Calculated properties

Calculations on the loss of one Cl atom from adsorbed IrCl<sub>2</sub> to the Ir(111) surface, leaving IrCl* and Cl* with harmonic transition-state theory on optB88-vdW//rev-vdW-DF2 (remark: the same calculation in rev-vdW-DF2 missed its lab check on barriers; a bond is so stretched that an adsorbate may be little more than its pieces) yield a log10 of the forward rate coefficient in s⁻¹ at 200 °C of 10.4, a log10 of the forward rate coefficient in s⁻¹ at 300 °C of 10.8 and a log10 of the forward rate coefficient in s⁻¹ at 400 °C of 11.1. Calculations on the reaction N-H* + Mo(NtBu)2(NMe2)2 → N-Mo(NtBu)(NHtBu)(NMe2)2* (Mo(NtBu)2(NMe2)2 = bis(tert-butylimido)bis(dimethylamido)molybdenum) on amorphous Si3N4 with 4.3 NH2 and 4.3 NH per nm² (2.33 nm² cell) with r²SCAN+rVV10 (remark: one patch of a glass that a learned potential made; the slab has a lower form) yield a partial charge of the reacting H atom at the transition state from Bader analysis of 0.50 e and a partial charge of the reacting Mo atom at the transition state from Bader analysis of 2.30 e. Calculations on an O vacancy near the interface of Hf0.5Zr0.5O2/SiO2 on Si(001) (1.8 Å into the amorphous Hf0.5Zr0.5O2 from interface 3, the second interface of SiO2 with Hf0.5Zr0.5O2, at a site bonded to 1 Hf + 1 Si) with HISS (remark: one site in one model; shallow levels aren't counted) yield a Fermi-level-independent charge state within the band gap of Si of 0.00 e. With r²SCAN+rVV10, we obtain for an Al atom (in AlCl2; bonded to 2 Cl, and to 2 O of the surface) of the adsorbed product of the step O-H* + AlCl3 → O-AlCl2* + HCl on a-SiO<sub>2</sub> (4.1 OH/nm²) (areal coverage of 0.69 per square nanometer) (remark: one small patch, and a learned potential made the glass; the surface is metastable, as it has a lower form; the product may have lower forms) a minimum bond distance r<sub>min</sub>(Al–Cl) of 2.09 Å, a length of the longest aluminum–chlorine bond of 2.14 Å, a shortest Al(adsorbate)–O(surface) bond length of 1.72 Å, a longest Al–O bond length to the surface of 1.89 Å and a height above the topmost non-hydrogen atom of the adsorbate-free surface of 0.7 Å. With transition-state theory on r²SCAN+rVV10, we obtain for a lone Cu adatom on the Ti-alloyed W(110) surface, with Ti in 25% of top-layer sites (remark: not checked against measurements; the added element's arrangement is assumed) a single-path hopping rate in the most favorable direction at 25 °C of 1700 s⁻¹, a single-path hopping rate in the most favorable direction at 100 °C of 110000 s⁻¹, a single-path hopping rate in the most favorable direction at 250 °C of 1.4e+07 s⁻¹ and a single-path hopping rate in the most favorable direction at 400 °C of 2e+08 s⁻¹. With RPBE//rev-vdW-DF2, we obtain for cleavage of chlorine from surface-bound SiBrCl<sub>2</sub>, with SiBrCl and Cl both staying adsorbed, on Mo<sub>3</sub>Si(110) terminated by silicon an energy barrier for the surface reaction from the adsorbed initial state of 0.44 eV. Calculations on the aqueous cleavage of the Si-C bond of Si(OH)3-CH=CH2 (a cluster model of a low-k film, as made or after a plasma) by HF2⁻ (3 additional explicit H₂O, etchant at 1 mol L⁻¹, associative reaction path) with ωB97M-V/SMD//B3LYP-D4 (remark: this method missed its lab check) yield a gas-phase electronic term ΔE‡_gas of the Gibbs energy of activation at 25 °C of 15.9 kJ mol⁻¹, a continuum solvation correction ΔΔG_solv to the free-energy barrier at 25 °C of 42.3 kJ mol⁻¹, a zero-point correction to the Gibbs free energy barrier at 25 °C of 6.7 kJ mol⁻¹, a finite-temperature enthalpy correction to the Gibbs free energy barrier (without ZPVE) at 25 °C of -1.3 kJ mol⁻¹ and a −TΔ‡S (25 °C) of 56.3 kJ mol⁻¹. With DD-PBE0 on HSE06 geometries, we obtain for B on the Ga site next to B on the Ga site in GaN (charge +1, spin 1/2, about C1 symmetry, nucleus: Ga with 4 N at 1.93 to 2.00 Å, 2.0 Å from the atom with the most spin) (remark: the isotropic part lacks core polarization) an isotropic hyperfine parameter a(⁶⁹Ga) of -92.0 MHz and an anisotropic part (A∥ − a<sub>iso</sub>)/2 of the ⁶⁹Ga hyperfine interaction of -1.09 MHz. With transition-state theory with Eckart tunneling on PBE0-D3(BJ)//ωB97X-D3(BJ), we obtain for the gas-phase abstraction Rh(MeCp)(chd) + H → Rh(cyclo[C(CH2)CHCHCHCH])(chd) + H2 (chd: 1,3-cyclohexadiene) (remark: not checked against measurements) a common logarithm of the high-pressure limiting rate coefficient in cm³ molecule⁻¹ s⁻¹ at 100 °C of -13.0, a common logarithm of the high-pressure limiting rate coefficient in cm³ molecule⁻¹ s⁻¹ at 200 °C of -12.7, a common logarithm of the high-pressure limiting rate coefficient in cm³ molecule⁻¹ s⁻¹ at 300 °C of -12.4 and a common logarithm of the high-pressure limiting rate coefficient in cm³ molecule⁻¹ s⁻¹ at 400 °C of -12.2. With r²SCAN-D4/SMD//B3LYP-D4, we obtain for the aqueous cleavage of the Si-O bond of Si(OH)2-O in the ring Si(OH)2O(Si(OH)2O)3 (a cluster model of SiO2) by H3PO4 (3 further explicit waters, etchant at 1 mol/L, associative path) (remark: this method missed its lab check; the change with temperature is unreliable) a log10 of the reaction rate per bond in 1/s from the Eyring equation at 80 °C with 1 M etchant of 2.6 and a log10 of the reaction rate per bond in 1/s from the Eyring equation at 160 °C with 1 M etchant of 3.3. Calculations on Mo2C (Pbcn) (r2SCAN structure, axes a < c < b) with r²SCAN yield a ballistic-limit conductance per cross-sectional area, current crossing the (001) plane of 0.751 ×10¹⁵ S/m², a ballistic-limit conductance per cross-sectional area, current crossing the (100) plane of 0.736 ×10¹⁵ S/m², a ballistic-limit conductance per cross-sectional area, current crossing the (010) plane of 0.584 ×10¹⁵ S/m², a ballistic-limit conductance per cross-sectional area, current crossing the (110) plane of 0.701 ×10¹⁵ S/m², a ballistic-limit conductance per cross-sectional area, current crossing the (101) plane of 0.759 ×10¹⁵ S/m² and a ballistic-limit conductance per cross-sectional area, current crossing the (011) plane of 0.695 ×10¹⁵ S/m². With optB88-vdW//rev-vdW-DF2, we obtain for the reaction Ru(cyclo[C(CH(CH3)2)CHCHC(CH2)CHCH])(tmm)* → Ru(tmm)* + cyclo[C(CH(CH3)2)CHCHC(CH2)CHCH]* on Ru(0001) (tmm: trimethylenemethane) (remark: the same calculation in rev-vdW-DF2 missed its lab check; close to its periodic image, so may depend on the cell's size; the barrier may be too low, as DFT didn't follow the whole path) an energy barrier for the surface reaction from the adsorbed initial state of 0.42 eV. Calculations on an isolated system of one neutral boron atom and one neutral scandium atom (lowest-energy state found, classical scattering from the repulsive branch, as a function of c.m. collision energy) with scalar-relativistic Hartree-Fock (remark: not checked against measurements) yield a momentum-transfer cross section at 100 eV of 1.92 Å², a momentum-transfer cross section at 300 eV of 1.04 Å², a momentum-transfer cross section at 1000 eV of 0.417 Å² and a momentum-transfer cross section at 3000 eV of 0.160 Å². Calculations on 5-atom Cu cluster on H-passivated Si(111) with one H per surface Si atom (lowest-lying isomer found, unreacted with the support) with rev-vdW-DF2 (remark: the same calculation in r2SCAN+rVV10 missed its lab check; an atom lies within the surface; includes the cost of raising sunken adatoms to the surface; a larger cell may hold a lower, longer shape; rests on an intact structure that is metastable against reacting with the surface) yield an energy gain per atom on clustering of isolated adatoms (positive if clustering is favorable) of 0.53 eV and an energy to remove one atom from the cluster as an isolated adatom of 0.55 eV. With RPBE, we obtain for a 2-atom Ti cluster on Mo(110) (lowest form found, unreacted with the surface) (remark: the same calculation in r2SCAN+rVV10 missed its lab check) an energy gain per atom on clustering of isolated adatoms (positive if clustering is favorable) of 0.14 eV, an energy to remove one atom from the cluster as an isolated adatom of 0.28 eV, a formation energy per atom relative to the bulk metal of 0.00 eV and an E<sub>b</sub> = (E<sub>slab</sub> + n E<sub>atom</sub> − E<sub>cluster</sub>/slab)/n of 4.82 eV. With HSE06 on r²SCAN geometries, we obtain for a Ga atom (neighbours O at 1.83, 1.85, 1.86 and 1.94 Å; nearest metal Zn at 2.87 Å; 4.58 Å from the defect) at an O vacancy (charge +1; the missing O was bonded to 1 In, 1 Ga and 2 Zn; nearest metals Zn at 1.8 Å, Ga at 1.9 Å, In at 2.2 Å, Zn at 2.4 Å and In at 3.4 Å) in amorphous In-Ga-Zn oxide (In:Ga:Zn = 1:1:2) (remark: not checked against measurements; a learned potential made the glass; it may ionize in a larger cell; this method's Ga and In couplings were 30 to 70% too small in two measured radicals; the isotropic part lacks core polarization; this form is never the stable one in HSE06) an isotropic hyperfine coupling a<sub>iso</sub> of gallium-69 of 102 MHz, a ⁶⁹Ga hyperfine tensor eigenvalue closest to zero of 99.0 MHz, a principal value of A(⁶⁹Ga) with the second-largest magnitude of 99.0 MHz and a principal value of A(⁶⁹Ga) with the largest magnitude of 107 MHz. Calculations on the Ru(CO)⁺ + PF<sub>3</sub> + 2e⁻ channel in electron ionization of gas-phase Ru(CO)(PF<sub>3</sub>) with B2GP-PLYP-D3(BJ)//ωB97X-D3(BJ) (remark: not checked against measurements; a ground state's spin is unsure) yield a thermochemical threshold at 0 K of 9.69 eV. With CCSD(T)//ωB97X-D3(BJ), we obtain for the gas-phase dissociative electron attachment e⁻ + InMe(OH) → InMe⁻ + OH (remark: not checked against measurements) a thermochemical threshold at 0 K of 2.28 eV. Calculations on the gas-phase reaction CuCl(PF3) → CuCl + PF3 with r²SCAN-D4//PBE0-D3(BJ) (remark: this method missed its lab check) yield a ΔH<sub>diss</sub>(298 K) of the bond of 191.3 kJ mol⁻¹. Calculations on interstitial H next to interstitial H in sinoite (Si<sub>2</sub>N<sub>2</sub>O) (charge +1, spin 1/2, about C1 symmetry, nucleus: Si with 1 O at 1.61 Å and 3 N at 1.70 to 1.82 Å, 3.35 Å from the atom with the most spin) with DD-PBE0 on HSE06 geometries (remark: this charge is never the stable one; the isotropic part lacks core polarization) yield a Si-29 contact hyperfine constant of 2.17 MHz and a ²⁹Si dipolar hyperfine coupling T (A∥ = a<sub>iso</sub> + 2T) of -0.36 MHz. With HISS + transition-state theory with a kT/h prefactor, we obtain for a near-interface Si dangling bond with two C and one N back-bonds at nitrided SiO<sub>2</sub> on 4H-SiC(11-20) (0.6 Å into the 4H-SiC from interface 1, total charge 0, reaction: Si• + HF → Si-F + H) (remark: one path at one site in one model; not checked against measurements) a base-10 logarithm of the zero-point-corrected forward rate in s⁻¹ at 125 °C of 3.4 and a base-10 logarithm of the zero-point-corrected forward rate in s⁻¹ at 400 °C of 7.5. Calculations on a Zn atom (bonded to 3 O; to 5 O without the defect; 1.92 Å from the defect) at an O vacancy (charge 0; the missing O was bonded to 1 In and 3 Zn; nearest metals In at 1.7 Å, Zn at 1.8 Å, Zn at 1.9 Å, Zn at 2.3 Å and Zn at 3.4 Å) in amorphous indium zinc oxide with an atomic In:Zn ratio of 1:3 with r²SCAN (remark: not checked against measurements; a learned potential made the glass; with the core hole its sign may differ) yield a Zn 1s BE shift (initial state only) vs. mean Zn BE of the defect-free film of 0.57 eV and an initial-state Zn 1s core-level binding energy shift relative to the same atom in the defect-free structure of 0.57 eV. With HSE, we obtain for ZrO<sub>2</sub>:Al,V (6.25 and 6.25 cat%, respectively) in the monoclinic P21/c phase (zero pressure, one Zr<sub>28</sub>Al<sub>2</sub>V<sub>2</sub>O<sub>64</sub> SQS) (remark: not checked against measurements) a computed band gap E<sub>g</sub> (counting any defect levels) of 3.7 eV. With r²SCAN ΔSCF on HSE06 geometries, we obtain for an O atom (bonded to 3 Hf at 1.99 to 2.14 Å; 2.0 Å into the amorphous HfO2 from the interface) in a stack of HfO<sub>2</sub>-covered GaAs(110) (remark: atoms' shifts narrowly missed their lab check; one small model of the interface) a ΔE<sub>B</sub>(O 1s) referenced to the average line position inside the a-HfO<sub>2</sub> layer of -0.36 eV. Calculations on aqueous [Pt(OH)4(H2O)2] (octahedral, singlet) with ωB97M-V/SMD//B3LYP-D4 with no outer waters yield a smallest WBI between Pt and coordinated OH⁻ of 0.46, a highest Wiberg bond index (WBI) between Pt and a hydroxide ligand of 0.61 and a Wiberg index of the platinum–water bond of 0.27. Calculations on the 180° domain wall on (21-30) in wurtzite Al0.833B0.167N (an IDB* with a kink every 2½ cells, whose step moves those kinks, one random arrangement of 216 sites) with r²SCAN+rVV10 yield a lattice parameter a of a single domain of 3.022 Å and a c (single domain) of 4.842 Å. With RPBE, we obtain for a native Si interstitial in hexagonal Pd<sub>2</sub>Si (No. 189) (remark: the same calculation in r2SCAN missed its lab check on diffusion in compounds; the crystal distorts easily, so it may depend on the cell) an E<sub>m</sub> along c of 0.00 eV and an activation energy for diffusion along c (formation + migration), stoichiometric crystal at 300 °C of 0.47 eV. With HISS + one-dimensional multiphonon theory with HSE06 coupling, we obtain for Sc on Hf's site in monoclinic HfO2 (P21/c) (net spin 2 μB at charge +1 and 1 μB at charge 0) (remark: the same atoms are lower as another defect; the host also self-traps holes; from an extrapolated curve; such values missed their lab check badly, and real capture can be far faster) a direct multiphonon hole capture cross-section at 300 K, charge state 0 of 2.4e-15 cm². With LDA, we obtain for rock salt AlN with Ca on 4.17% of the cation sites and O on 4.17% of the anion sites (stress-free, one quasi-random Al46Ca2N46O2 cell) (remark: not checked against measurements) an a of 4.048 Å. Calculations on Ruddlesden-Popper Sr4Ti3O10 ((001) film clamped to the lattice of SrRuO3, space group I4/mmm, the ideal Ruddlesden-Popper cell's axes a ≤ b) with r²SCAN+rVV10 (remark: not checked against measurements) yield a lattice constant a of 3.910 Å, a lattice parameter b of 3.910 Å, a c-axis lattice constant of 28.000 Å, a V<sub>f</sub>.u. of 213.99 Å^3 and an average cation–anion–cation bond angle between linked octahedra of 179.0 degrees. With one-shot HSE06 on r²SCAN+rVV10 orbitals and geometries, we obtain for a free-standing (100) film of 6 cation layers cut from polar orthorhombic (Pca21) Hf0.5Zr0.5O2 (polar axis c, Hf and Zr in alternate planes, 2×1 cell, bare) (remark: not checked against measurements) a surface energy per unit area (mean of both faces) of 1.4 J m-2, a relative energy ΔE referenced to monoclinic P21/c bulk of 443.4 meV per cation and an energy of the parent bulk crystal relative to the bulk monoclinic (P21/c) phase of 66.1 meV per cation. Calculations on the reaction Al-O + NH3 → Al-NH2 + H-O of one molecule with one Al-O bond in amorphous phase of HfAl<sub>2</sub>O<sub>5</sub> (representative scissile bond of 1.85 Å, attacked Al center 5-fold coordinated by O, departing O 3-fold by Al, angled 100° and 131° from that bond) with rev-vdW-DF2 on r²SCAN+rVV10 geometries (remark: the same calculation in r2SCAN+rVV10 missed its lab check on reaction energies; a learned potential made the glass; other bonds change too; the search is unsure in glasses with a metal) yield a net reaction energy E<sub>rxn</sub> (reference: molecule in vacuum and empty glass matrix, negative values favorable) of 2.08 eV.